Computed values

SiGeO4 in C2221 | PBEsol | directional harmonic mean hole mass ⟨1/mh*⟩⁻¹ 2.622 m₀
K3B2TaNb2O12 in Amm2 | r²SCAN (remark: doubtful) | directional harmonic mean hole mass ⟨1/mh*⟩⁻¹ 3.056 m₀
ordered In0.5Ga0.5ScO3 in Cm, #8 | PBE | directional harmonic mean hole mass ⟨1/mh*⟩⁻¹ 3.269 m₀
K10Au2AsP3 in P3m1 | revPBE (remark: doubtful) | directional harmonic mean hole mass ⟨1/mh*⟩⁻¹ 2.356 m₀
ScTaO4 in C2/m | PBEsol (remark: doubtful) | directional harmonic mean hole mass ⟨1/mh*⟩⁻¹ 8.130 m₀
Sn3SSe5 in Cm, sheet, 2 layers | PBE+D3(BJ) | directional harmonic mean hole mass ⟨1/mh*⟩⁻¹ 0.386 m₀
hexagonal MoTe2, nanosheet, 1-layer-thick film | GLLB-SC | directional harmonic mean hole mass ⟨1/mh*⟩⁻¹ 0.632 m₀
Ta2MoWO11 in R3m, #160 | LDA (remark: doubtful) | directional harmonic mean hole mass ⟨1/mh*⟩⁻¹ 2.263 m₀
CuI in P3m1 | PBEsol+D3(BJ) | directional harmonic mean hole mass ⟨1/mh*⟩⁻¹ 0.624 m₀; vs measured: CuI (F-43m): hole mass 1.4 m_e (from emission band temperature shift, exciton-electron collision emission)
AgSbBr4 in P2/m, sheet, 1 layer | LDA (remark: doubtful) | directional harmonic mean hole mass ⟨1/mh*⟩⁻¹ 1.064 m₀
ordered Sn0.5Ge0.5S0.25Se0.75 in Pm, #6, nanosheet, 1-layer-thick film | rev-vdW-DF2 | directional harmonic mean hole mass ⟨1/mh*⟩⁻¹ 0.237 m₀
CsPbBrCl2 in Pmn21, #31 | LDA | directional harmonic mean hole mass ⟨1/mh*⟩⁻¹ 1.356 m₀ | formation energy referenced to the Pnma phases of CsPbBr3 and CsPbCl3 3.779 meV per atom
YGaScInN4 in Pmm2, #25 | SCAN (remark: doubtful) | directional harmonic mean hole mass ⟨1/mh*⟩⁻¹ 0.650 m₀
InGaAlP3 in Imm2 | PBE | directional harmonic mean hole mass ⟨1/mh*⟩⁻¹ 0.229 m₀ | arithmetic mean of the Voigt and Reuss shear moduli 41.73 GPa | VRH-averaged elastic modulus E 105.0 GPa | Hill-averaged Poisson ratio 0.258 | Vickers hardness HV from an empirical formula 6.301 GPa
TiSiO4 in Cmmm, #65 | PBE | directional harmonic mean hole mass ⟨1/mh*⟩⁻¹ 1.814 m₀
ordered Ga0.2Al0.8Sb in Imm2, #44 | r²SCAN | directional harmonic mean hole mass ⟨1/mh*⟩⁻¹ 0.173 m₀
Ba7SrZn4S12 in Pm | PBE | directional harmonic mean hole mass ⟨1/mh*⟩⁻¹ 0.669 m₀ | formation energy referenced to the Pnma phases of Sr2ZnS3 and Ba2ZnS3 0.314 meV per atom
BaPbHfSnO6 in I-4, #82 | optB86b-vdW (remark: doubtful) | directional harmonic mean hole mass ⟨1/mh*⟩⁻¹ 2.215 m₀
Ba2SnTiO6 in Fm-3m, #225 | RPBE (remark: doubtful) | directional harmonic mean hole mass ⟨1/mh*⟩⁻¹ 1.148 m₀
GaScAl2O6 in R3 | LDA | directional harmonic mean hole mass ⟨1/mh*⟩⁻¹ 1.652 m₀
cubic CsCdBr3 | rev-vdW-DF2 (remark: doubtful) | directional harmonic mean hole mass ⟨1/mh*⟩⁻¹ 1.170 m₀
MgSn5O6 in Pm, #6, nanosheet, 1-layer-thick film | PBE+D3(BJ) (remark: doubtful) | directional harmonic mean hole mass ⟨1/mh*⟩⁻¹ 4.610 m₀
InScAl2O6 in Cm, #8 | mBJ | directional harmonic mean hole mass ⟨1/mh*⟩⁻¹ 2.634 m₀
InS in P63/mmc, #194, nanosheet, 1-layer-thick film | PBE+D3(BJ) | directional harmonic mean hole mass ⟨1/mh*⟩⁻¹ 5.087 m₀